Simulation summary

r²SCAN predicts that monoclinic Cs2Cd2InAlTe6 (C2/c) has a magnetic moment of 0.00 μB/atom.
r²SCAN+rVV10 predicts that cubic Mg2IrAs (F-43m) has a magnetic moment of 0.00 μB/atom.
r²SCAN gives orthorhombic PtAu2Al6 (Immm) a magnetic moment of 0.00 μB/atom.
r²SCAN predicts that orthorhombic Ga2TiO5 (Pnma) has a magnetic moment of 0.00 μB/atom.
HSE06+D3 predicts that trigonal CuWTe2Cl (P3m1) has a magnetic moment of 0.00 μB/atom.
HSE06 predicts that monoclinic Ga3BN4 (Cm) has a magnetic moment of 0.00 μB/atom.
r²SCAN predicts that orthorhombic CaCo2B6 (Immm) has a magnetic moment of 0.00 μB/atom.
r²SCAN+rVV10 predicts that hexagonal ordered CuSe0.75S0.25 (P63/mmc) has a magnetic moment of 0.00 μB/atom.